Simulation summary

1. GaBNP [P$\bar{6}$m2, #187], (0001) plane strained biaxially by +1%: r²SCAN+rVV10 mean electron effective mass 0.26 m_e
2. zinc cadmium mercury sulfide (Zn$_2$CdHgS$_4$) [P$\bar{4}$2m, #111]: PBE mean electron effective mass 0.11 m_e
3. ruthenium(VIII) oxide [C2/c, #15], +1.6% [001] uniaxial strain, lateral dimensions fixed: rev-vdW-DF2 mean electron effective mass 2.53 m_e
4. Ge3ZrO8 [P-4m2]: LDA mean electron effective mass 0.23 m_e
5. KMgBi intermetallic [P4/nmm, #129]: LDA mean electron effective mass 0.06 m_e
6. Bi2Te2Se, sheet, +1.6% biaxial strain in its plane: WC mean electron effective mass 0.08 m_e
7. ordered Sn$_{0.5}$Si$_{0.5}$O$_2$ [P$\bar{3}$m1, #164]: SCAN mean electron effective mass 0.49 m_e
8. CuAu-ordered AlInAs2 [P-4m2], +1.6% uniaxial strain along [110], other dimensions held: PBEsol+D3 mean electron effective mass 0.05 m_e
9. GaSc4N5 [R-3m]: PBEsol mean electron effective mass 0.30 m_e
10. magnesium metatitanate [C2/m, #12], (001) plane strained biaxially by +1%: PBE mean electron effective mass 4.89 m_e
11. potassium cadmium phosphide (K$_4$CdP$_2$) [R$\bar{3}$m, #166], [11$\bar{2}$0] axis strained uniaxially by +1.6%: PBEsol mean electron effective mass 0.26 m_e
12. tin zinc sulfide (SnZnS$_2$) [P$\bar{6}$m2, #187]: rVV10 mean electron effective mass 0.70 m_e
13. Ba$_2$PSbO$_6$ [Fm$\bar{3}$m, #225]: PBE mean electron effective mass 0.38 m_e
14. cubic cesium silver bismuth chloride, (111) plane strained biaxially by -2.4%: PBE mean electron effective mass 0.37 m_e
15. LaBaAlTiO$_6$ [F$\bar{4}$3m, #216]: PBE (remark: doubtful) mean electron effective mass 1.70 m_e
16. scandium aluminum indium oxide (ScAl$_2$InO$_6$) [R3, #146]: LDA mean electron effective mass 0.43 m_e